According to harmonic transition-state theory on rev-vdW-DF2, the reaction Mo((CH3)3CN)(N(CH3)2)2* → Mo(N(CH3)2)2* + (CH3)3CN* on Mo(321) (remark: this method missed its lab check on barriers) has a log10(k$_{1}$/s⁻¹), forward step, T = 200 °C of 8.7, a log10(k$_{1}$/s⁻¹), forward step, T = 300 °C of 9.4, a log10(k$_{1}$/s⁻¹), forward step, T = 400 °C of 9.9 and a log10 of the reverse reaction rate per site in s⁻¹ at unit coverages and 300 °C of 1.3.

According to harmonic transition-state theory on rev-vdW-DF2, the surface reaction CH$_{3}$N(a) → CH$_{2}$N(a) + H(a) on the Si termination of HfSi(210) (unit cell axes b < c < a) (remark: this method missed its lab check on barriers) has a log10(k$_{1}$/s⁻¹), forward step, T = 200 °C of 4.2, a log10(k$_{1}$/s⁻¹), forward step, T = 300 °C of 5.7, a log10(k$_{1}$/s⁻¹), forward step, T = 400 °C of 6.7 and a log10 of the reverse reaction rate per site in s⁻¹ at unit coverages and 300 °C of 10.0.

According to harmonic transition-state theory on r2SCAN+rVV10//rev-vdW-DF2, the reaction Ru(C6H6)(chd)* → Ru(chd)* + C6H6* on Ru(0001) precovered with 3.8 NH per nm² (1.59 nm² cell, chd: 1,3-cyclohexadiene) (remark: the same calculation in rev-vdW-DF2 missed its lab check on clean surfaces' barriers; the path may rise further; only an estimate, as no saddle converged; may be too fast, as any rise to the separated fragments isn't counted) has a log10(k$_{1}$/s⁻¹), forward step, T = 200 °C of 2.2, a log10(k$_{1}$/s⁻¹), forward step, T = 300 °C of 4.0 and a log10(k$_{1}$/s⁻¹), forward step, T = 400 °C of 5.3.

At the harmonic transition-state theory on RPBE//rev-vdW-DF2 level, the reaction SiH$_{3}$I(a) → SiH$_{3}$(a) + I(a) on PtSi(011), Si termination, b < a < c axis convention (remark: the reactant is unbound in this method, so this means little) shows a log10(k$_{1}$/s⁻¹), forward step, T = 200 °C of 9.5, a log10(k$_{1}$/s⁻¹), forward step, T = 300 °C of 9.9 and a log10(k$_{1}$/s⁻¹), forward step, T = 400 °C of 10.3.